Computed values

When NiAgIn2 (space group C2/m) is calculated with r2SCAN, the density of states within about 0.4 eV of the Fermi level is 0.385 states/eV per atom.
When W2MoReS8 (space group Imm2, orthorhombic) is calculated with GFN1-xTB (tight binding) (remark: doubtful: it relaxed to a cell whose proportions differ from the given one's by over 8%), the density of states within about 0.4 eV of the Fermi level is 0.218 states/eV per atom, the shear modulus (Hill average) is 25.19 GPa and the Young's modulus (Hill average) is 65.70 GPa.
We ran PBEsol on TaW2N3 (space group P-62c, hexagonal) ((0001) in-plane biaxial strain of -1.2%) and found that its density of states within about 0.4 eV of the Fermi level is 0.421 states/eV per atom, its energy relative to the unstrained cell is 7.475 meV/atom and its mean in-plane stress, positive in tension is -9.991 GPa.
When CoZn (space group P6/mmm, hexagonal) (moments aligned ferromagnetically) is calculated with PBEsol, the density of states within about 0.4 eV of the Fermi level is 0.828 states/eV per atom, the spin polarisation near the Fermi level is -50.22 % and the largest spin moment on one atom is 1.349 μB.
We ran PBEsol on Co2Ni3Si10 (space group Immm, orthorhombic) ([100] axis strained uniaxially by -3%) (remark: doubtful: the average over energy may be far from the value at the Fermi level itself, and can even change the other way) and found that its density of states within about 0.4 eV of the Fermi level is 0.166 states/eV per atom.
When Mn2SiO4 (space group Fd-3m, cubic) (with the lattice vectors of Co2SiO4) is calculated with AM05 (remark: doubtful), the density of states within about 0.4 eV of the Fermi level is 0.395 states/eV per atom and the spin polarisation near the Fermi level is 50.88 %.
When NbTiRu2O8 (space group P2/m, monoclinic) is calculated with PBEsol, the density of states within about 0.4 eV of the Fermi level is 0.652 states/eV per atom.
When Sn (space group P4/nmm, tetragonal) is calculated with r2SCAN (remark: doubtful), the density of states within about 0.4 eV of the Fermi level is 0.548 states/eV per atom.
We ran WC on TaNbW2Te8 (space group P-6m2, hexagonal) and found that its density of states within about 0.4 eV of the Fermi level is 0.459 states/eV per atom.
When Zr5CuSn3 (space group P63/mcm, hexagonal) (under uniaxial strain of -3% in the [11-20] direction, other dimensions fixed) is calculated with PBEsol, the density of states within about 0.4 eV of the Fermi level is 0.733 states/eV per atom, the energy relative to the unstrained cell is 15.51 meV/atom and the uniaxial stress, positive in tension is -7.919 GPa.
We ran PBEsol on Mn2Fe3Ni7 (space group Fmmm, orthorhombic) ((001) in-plane biaxial strain of -1%) and found that its density of states within about 0.4 eV of the Fermi level is 1.133 states/eV per atom, its spin polarisation near the Fermi level is -3.28 %, its largest spin moment on one atom is 2.702 μB, its energy relative to the unstrained cell is 2.790 meV/atom and its mean in-plane stress, positive in tension is -4.118 GPa.
When TiMoN2 (space group P-6, hexagonal) ([11-20] axis strained uniaxially by +2%) is calculated with LDA (remark: doubtful), the density of states within about 0.4 eV of the Fermi level is 0.246 states/eV per atom.
When Sn3Pb3C4Ge2 (space group P3m1, trigonal) is calculated with r2SCAN, the density of states within about 0.4 eV of the Fermi level is 0.191 states/eV per atom.
We ran GFN1-xTB (tight binding) on W2MoVS8 (space group Pmm2, orthorhombic) and found that its density of states within about 0.4 eV of the Fermi level is 0.384 states/eV per atom, its shear modulus (Hill average) is 26.05 GPa and its Young's modulus (Hill average) is 67.05 GPa.
When ReMoTe4 (space group Pm, monoclinic) is calculated with rVV10, the density of states within about 0.4 eV of the Fermi level is 0.484 states/eV per atom.
When Ge2SbInTe5 (space group P3m1, trigonal) ((0001) in-plane biaxial strain of -1.2%) is calculated with r2SCAN+rVV10, the density of states within about 0.4 eV of the Fermi level is 0.248 states/eV per atom, the energy relative to the unstrained cell is 2.112 meV/atom and the mean in-plane stress, positive in tension is -0.865 GPa.
When ZrTiTa2Ir4Si4 (space group Pm, monoclinic) is calculated with WC, the density of states within about 0.4 eV of the Fermi level is 0.505 states/eV per atom.
When TaWMo2S8 (space group Pmm2, orthorhombic) is calculated with LDA, the density of states within about 0.4 eV of the Fermi level is 0.230 states/eV per atom.
We ran PBEsol on Si6Ge5Sn (space group P3m1, trigonal) ([0001] axis strained uniaxially by -2%) and found that its density of states within about 0.4 eV of the Fermi level is 0.078 states/eV per atom, its energy relative to the unstrained cell is 4.199 meV/atom and its uniaxial stress, positive in tension is -3.000 GPa.
We ran r2SCAN on Hf3Zr2TiN6 (space group C2/m) (+3.6% uniaxial strain along [001], other dimensions held) and found that its density of states within about 0.4 eV of the Fermi level is 0.322 states/eV per atom and its uniaxial stress, positive in tension is 15.02 GPa.
When SnGeSi (space group Pmm2, orthorhombic) ([001] axis strained uniaxially by +0.75%) is calculated with PBE, the density of states within about 0.4 eV of the Fermi level is 0.093 states/eV per atom.
We ran optB88-vdW on MgAg2 (space group P63/mmc, hexagonal) and found that its density of states within about 0.4 eV of the Fermi level is 0.370 states/eV per atom and its energy relative to the C2/m structure is 55.24 meV/atom.
We ran SCAN on RuCuAl2 (space group Cmmm, orthorhombic) and found that its density of states within about 0.4 eV of the Fermi level is 0.290 states/eV per atom.
When Au3Cu3Sn5Bi (space group P3m1) (+1.6% biaxial strain in the (0001) plane) is calculated with LDA, the density of states within about 0.4 eV of the Fermi level is 0.370 states/eV per atom.